DFT results

* Rh3MnSr2Ge4 [P-4m2]: DFT-r2SCAN average QTAIM atomic volume of Sr 17.6 Å3, average QTAIM atomic volume of Mn 14.4 Å3, average QTAIM atomic volume of Rh 21.7 Å3, average QTAIM atomic volume of Ge 19.1 Å3
* Cr2MnNi9 [P4/mmm]: DFT-r2SCAN average QTAIM atomic volume of Cr 9.7 Å3, average QTAIM atomic volume of Mn 10.0 Å3, average QTAIM atomic volume of Ni 11.5 Å3
* InLaAs [P4/nmm]: r2SCAN+rVV10 average QTAIM atomic volume of La 23.3 Å3, average QTAIM atomic volume of In 28.7 Å3, average QTAIM atomic volume of As 32.6 Å3
* BiGa4Pd15 [P4/mmm]: DFT-r2SCAN average QTAIM atomic volume of Pd 15.8 Å3, average QTAIM atomic volume of Ga 12.0 Å3, average QTAIM atomic volume of Bi 18.1 Å3
* HgPb3I6Br2 [C2/m]: r2SCAN+rVV10 average QTAIM atomic volume of Pb 26.4 Å3, average QTAIM atomic volume of Hg 23.2 Å3, average QTAIM atomic volume of I 48.4 Å3, average QTAIM atomic volume of Br 41.5 Å3
* BiSc5 [Cmmm]: DFT-r2SCAN average QTAIM atomic volume of Sc 19.8 Å3, average QTAIM atomic volume of Bi 41.9 Å3
* Mn6O5F7 [Amm2]: r2SCAN+U average QTAIM atomic volume of Mn 8.3 Å3, average QTAIM atomic volume of O 13.4 Å3, average QTAIM atomic volume of F 12.7 Å3
* Ti2VW [F-43m]: DFT-r2SCAN average QTAIM atomic volume of Ti 11.4 Å3, average QTAIM atomic volume of V 13.3 Å3, average QTAIM atomic volume of W 26.8 Å3
* MoNbTi [Fmm2]: DFT-r2SCAN average QTAIM atomic volume of Ti 12.6 Å3, average QTAIM atomic volume of Nb 18.5 Å3, average QTAIM atomic volume of Mo 19.1 Å3
* Al12Zn3Ge [P4/mmm]: DFT-r2SCAN average QTAIM atomic volume of Zn 17.3 Å3, average QTAIM atomic volume of Al 14.9 Å3, average QTAIM atomic volume of Ge 22.8 Å3
* Sn4Mg2Sr3 [C2/m]: DFT-r2SCAN average QTAIM atomic volume of Sr 21.9 Å3, average QTAIM atomic volume of Mg 8.7 Å3, average QTAIM atomic volume of Sn 48.4 Å3
* LaMg2Sn2 [P4/mmm]: DFT-r2SCAN average QTAIM atomic volume of La 26.3 Å3, average QTAIM atomic volume of Mg 9.7 Å3, average QTAIM atomic volume of Sn 44.2 Å3